Calculated properties

Sb at the Te position in cesium tellurite in No. 143 (1 out of 6) was studied in HSE06 (remark: doubtful: it includes the strain energy of another functional's geometry), where its substitution energy equals 1.03 eV.
Within r2SCAN, a neutral Si vacancy defect in Co4ZnSi3 in No. 146 (cell size N_atoms = 32) is found to have a density of states within about 0.4 eV of the Fermi level of 0.421 states/eV per atom, a spin polarisation near the Fermi level of -27.15 % and a largest spin moment on one atom of 1.378 μB.